DFT results

Q: What does WC give for ZnSnCTe (space group R3m, #160)?
A: The V/N is 22 Å^3/atom.

Task: estimate the DFT (PBEsol) result for a neutral missing nitrogen atom (VN) in CdZnC4N4S4 (space group I-4, #82) (28-atom host supercell).
Answer: average nearest-neighbor outward relaxation at the defect site -0.790 angstrom and greatest distance moved by any host atom 0.871 angstrom

Q: What does MS2 give for the (0001) face of Li3Ga2 (space group R-3m, #166) (4.6 Å slab)?
A: The density of states within about 0.2 eV of the Fermi energy is 0.548 states/eV per atom.

Task: estimate the HSE06@PBE result for the (111) face of cubic strontium fluoride (space group Fm-3m, #225) (10.2 Å slab).
Answer: IP 9.5 eV
In the lab, SrF2 (Fm-3m) shows an ionisation energy of 10.96 eV (printed as work function, counted from valence band top).

Task: estimate the DFT (PBE) result for cobalt on the lithium site (CoLi) (site 1 of 3) in Li4H3O3Br (space group P2_1/m, #11) (with 6.25% cobalt).
Answer: calculated widest band gap in the vicinity of the Fermi level 2.338 eV and calculated HOMO-LUMO gap 0.616 eV

Q: What does DFT (PBE) give for InGaAl2N4 (space group R3m, #160)?
A: The calculated widest band gap in the vicinity of the Fermi level is 0.937 eV and the calculated HOMO-LUMO gap is 0.937 eV.

Q: What does DFT (PBEsol) give for Si2GeC (space group I2_12_12_1, #24)?
A: The formation energy from the elements is 0.2 eV/atom.

Task: estimate the DFT (PBE) result for the (110) face of Mn2CoNi (space group P4/mmm, #123) (4.0 Å slab).
Answer: density of states within about 0.2 eV of the Fermi energy 1.212 states/eV per atom, spin polarization around the Fermi energy 26.21 % and largest atomic spin magnetic moment 3.422 Bohr magnetons

Task: estimate the DFT (PBE) result for c-boron nitride.
Answer: total (electronic + ionic) dielectric constant 7
Experimentally, BN (F-43m) has a static permittivity of 7.1 (cubic, 300 K, IR reflectivity).

Task: estimate the PBE0@PBE result for the (110) surface of HfSnO4 (space group I41/amd) (9.6 Å film).
Answer: IP 8.8 eV

Q: What does HSE06+D3(BJ) give for ordered Rb0.5K0.5H (space group R-3m, #166)?
A: The calculated band gap is 4.2 eV.

Q: What does DFT (PBE) give for the (101) surface of SrRh2Ge2 (space group I4/mmm) (3.9 Å film)?
A: The surface energy per unit area is 1.2 J/m^2.

Task: estimate the DFT (PBE) result for the (100) face of ordered In0.5Ga0.5As (space group Pmn2_1, #31) (8.3 Å slab).
Answer: IP 4.9 eV

Q: What does HSE06@PBE give for a 2D sheet of H4MgCdO4 (space group C2/m, #12) (number of layers: 1)?
A: The IP is 5.5 eV.

Q: What does DFT-LDA give for the (100) face of Sr2Pt2Cd (space group Immm, #71) (9.1 Å slab) (remark: doubtful: it includes the strain energy of another functional's geometry)?
A: The surface energy per unit area is 0.9 J/m^2.

Q: What does PBE0 give for In substituting for W in 2H-WSe2 (space group P63/mmc) (1 in 8) (remark: doubtful: the moment doesn't fit the electron count, so bands are partly filled on this k-mesh)?
A: The net μ_spin per cell is 1.5 Bohr magnetons and the largest atomic spin magnetic moment is 0.248 Bohr magnetons.

Q: What does r2SCAN meta-GGA give for CdSnSiGeO7 (space group P1) (remark: doubtful)?
A: The orientationally averaged effective hole mass (harmonic average) is 2.774 m_0.

Q: What does RPBE+D3 give for the (11-20) face of ordered AgBr0.5I0.5 (space group R3m, #160) (6.7 Å slab) (remark: doubtful: it includes the strain energy of another functional's geometry)?
A: The surface energy per unit area is 0.2 J/m^2.

Task: estimate the vdW-DF2 result for a sheet of tetradymite-type Bi2Te2Se (space group R-3m) (3 layers).
Answer: CBM effective mass 0.09 m_0

Task: estimate the DFT (PBE) result for the (11-20) face of ordered CdS0.5Se0.5 (space group R-3m, #166) (5.9 Å slab).
Answer: surface energy per unit area 0.6 J/m^2

Q: What does DFT (PBEsol) give for a neutral missing tungsten atom (VW) in WAl5 (space group P6_322, #182) (36-atom host supercell)?
A: The average nearest-neighbor outward relaxation at the defect site is 0.000 angstrom and the greatest distance moved by any host atom is 0.049 angstrom.

Q: What does DFT (PBEsol) give for the (100) face of δ-NbNi3 (4.2 Å slab)?
A: The surface energy per unit area is 2.5 J/m^2.

Q: What does HSE06@PBE give for the (11-20) face of ZrSiC2 (space group P3m1, #156) (8.2 Å slab) (remark: doubtful: the cells may differ in a second way, such as a distortion that only some of them made, so their differences needn't come from the stated change)?
A: The IP is 3.9 eV.

Q: What does r2SCAN meta-GGA give for GaAl3PSbAs2 (space group Pm, #6)?
A: The V/N is 24 Å^3/atom.